The (1 1 0) surface plane of NaTa3N5 [Cmcm] was studied in DFT-r2SCAN, where its surface energy equals 1.2 J/m2.

Within r2SCAN+rVV10, the (1 0 0) surface plane of yttrium indate (YInO3) [Pnma] is found to have a surface energy of 1.6 J/m2.

Within DFT-r2SCAN, the (121) surface of Sr3Pt4In4 [Immm] is found to have a surface energy of 0.8 J/m2.

The (0 1 0) surface plane of Sr2Pt3 [Cmce] was studied in DFT-r2SCAN, where its surface energy equals 0.8 J/m2.